At the SG4 level, NiPdAu4Sn8 (C2/m) (remark: doubtful: it includes the strain energy of another functional's geometry) shows a mixing energy relative to PdAu2Sn4 and NiAu2Sn4 in the R-3m structure of 2.053 meV atom⁻¹.